First-principles data

* CsNaHg2F6 [Pmc21]: DFT (r2SCAN) density 6.47 g/cm³, energy above the convex hull of competing phases 53 meV per atom, cohesive energy E_c 2.92 eV per atom